Computed values

| crystal | space group | case | theory | remark | result |
|---|---|---|---|---|---|
| tetragonal HfSiO4 | I41/amd, tetragonal | point defect N_{i} | r2SCAN with HSE06 band edges | a lower state may be missing; such peaks were too low in GaN | luminescence band maximum for radiative capture of an electron by the defect with charge 0 2.62 eV |
| Si:O (Fd-3m, 3.12 at.% substitutional, N_O = 1.5×10²¹ cm⁻³) | - | periodic array of neutral dopants, at the undoped r2SCAN lattice, site symmetry mm2, no spin-orbit coupling | r2SCAN | not checked against measurements; the host is distorted throughout the cell; other states lie between the host-like edges | calculated energy gap between the highest occupied and lowest unoccupied bands of the doped cell on the k-point mesh 0.309 eV |